First-principles data

r²SCAN+U predicts that Mo2 O16 P4 Zn1 (P-421c) has an enthalpy of formation of -2.22 eV atom⁻¹.